Calculated properties

Compound & Space group & Theory & Result \\
\hline
Ba2Au5Al5 & Amm2, orthorhombic & r2SCAN & imaginary part of the interband dielectric function at 3 eV 13; imaginary part of the interband dielectric function at 5 eV 5.4 \\
MgHfPdAu & F-43m, cubic & r2SCAN & imaginary part of the interband dielectric function at 3 eV 7.8; imaginary part of the interband dielectric function at 5 eV 7.9 \\
ordered SrPd2In0.5Ga1.5 & P-4m2, tetragonal & r2SCAN & imaginary part of the interband dielectric function at 3 eV 5.4; imaginary part of the interband dielectric function at 5 eV 4.7 \\
Ca2TiIr4Ge3 & P-4m2, tetragonal & r2SCAN & imaginary part of the interband dielectric function at 0.5 eV 39; imaginary part of the interband dielectric function at 0.75 eV 26; imaginary part of the interband dielectric function at 1 eV 21; imaginary part of the interband dielectric function at 1.25 eV 19; imaginary part of the interband dielectric function at 1.5 eV 27; imaginary part of the interband dielectric function at 2 eV 17 \\
Ti4C2PS & P-6m2 & r2SCAN & imaginary part of the interband dielectric function at 0.5 eV 25; imaginary part of the interband dielectric function at 0.75 eV 29; imaginary part of the interband dielectric function at 1 eV 28; imaginary part of the interband dielectric function at 1.25 eV 26; imaginary part of the interband dielectric function at 1.5 eV 21; imaginary part of the interband dielectric function at 2 eV 18 \\
Mg2Rh5AlB2 & P4/mbm & r2SCAN & imaginary part of the interband dielectric function at 0.5 eV 63; imaginary part of the interband dielectric function at 0.75 eV 48; imaginary part of the interband dielectric function at 1 eV 27; imaginary part of the interband dielectric function at 1.25 eV 16; imaginary part of the interband dielectric function at 1.5 eV 14; imaginary part of the interband dielectric function at 2 eV 15 \\
Ti4Mn3Ru & P4/mmm, tetragonal & r2SCAN & imaginary part of the interband dielectric function at 0.5 eV 61; imaginary part of the interband dielectric function at 0.75 eV 43; imaginary part of the interband dielectric function at 1 eV 32; imaginary part of the interband dielectric function at 1.25 eV 29; imaginary part of the interband dielectric function at 1.5 eV 24; imaginary part of the interband dielectric function at 2 eV 21 \\
SrNiAl4 & Cmcm & r2SCAN & imaginary part of the interband dielectric function at 0.5 eV 63; imaginary part of the interband dielectric function at 0.75 eV 53; imaginary part of the interband dielectric function at 1 eV 41; imaginary part of the interband dielectric function at 1.25 eV 32; imaginary part of the interband dielectric function at 1.5 eV 24; imaginary part of the interband dielectric function at 2 eV 21 \\